* AlH(CH₃) adsorbate on the Al/Ni-terminated NiAl(110) facet: rev-vdW-DF2 d_min(Al–Ni), adsorbate Al to surface Ni 2.35 angstrom, shortest Al(adsorbate)–Al(surface) bond length 2.83 angstrom, d_min(H–Ni), adsorbate H to surface Ni 1.55 angstrom, Al-C bond length of the adsorbed species 1.96 angstrom, C-H bond length of the adsorbed species 1.10 angstrom, Al-H bond length of the adsorbed species 1.87 angstrom